DFT results

amorphous-phase InGaZnO4, In atom (bonded to 5 O; to 4 O without the defect; 2.42 Å from the defect) at interstitial H (charge -1; as a hydroxyl; nearest metals In at 2.4 Å, Zn at 2.5 Å, Ga at 2.6 Å, Zn at 2.9 Å and In at 3.0 Å); r2SCAN (remark: not checked against measurements; a learned potential made the glass; the structure isn't a minimum in HSE06; it may ionize in a larger cell; metals trap two of the electrons, and in HSE06 such forms are almost never as stable as charge +1; without the cell's charged background, about 0.2 eV higher per unit of positive charge; with the core hole its sign may differ); In 1s binding energy shift in the initial-state approximation, relative to the In mean in the pristine film 0.07 eV; initial-state In 1s core-level binding energy shift relative to the same atom in the defect-free structure 0.21 eV